PtPdTe2Se2 (Pm), I incorporated on the Te sublattice (next to 2 Pd and 1 Pt), 1 in 8 by r2SCAN meta-GGA → density of states within about 0.4 eV of the Fermi energy 0.337 states/eV per atom